First-principles data

r2SCAN meta-GGA gives an O atom (bonded to 1 Ga and 3 Zn; 2.66 Å from the defect) at an O vacancy (charge 0; the missing O was bonded to 2 In and 1 Zn; nearest metals Zn at 1.7 Å, In at 1.8 Å, In at 2.2 Å, Zn at 2.7 Å and Zn at 3.1 Å) in non-crystalline InGaZnO$_{4}$ (remark: not checked against measurements; a learned potential made the glass; with the core hole its sign may differ) an initial-state O 1s binding-energy shift (relative to its element's mean in the defect-free film) of -0.11 eV and an initial-state O 1s binding-energy shift (relative to the same atom without the defect) of 0.15 eV.